Calculated properties

Cu2ZnGaTe4 in I-4, +0.5% uniaxial strain along [100] / r²SCAN / a-axis lattice constant: 6.007 Å / length of lattice vector c: 11.97 Å / ρ_calc: 5.941 g/cm³ / nearest-neighbor distance averaged over all atoms: 2.575 Å / smallest first-neighbour distance of zinc: 2.636 Å / longest center-to-vertex distance in the Zn coordination polyhedron: 2.637 Å
triclinic C₁₄H₄S₁₂ in P-1, triclinic, under 6 GPa pressure / HSE06+D3 / a-axis lattice constant: 5.778 Å / lattice parameter b: 5.947 Å / length of lattice vector c: 11.96 Å / ρ_calc: 2.505 g/cm³ / nearest-neighbor distance averaged over all atoms: 1.426 Å / smallest first-neighbour distance of hydrogen: 1.080 Å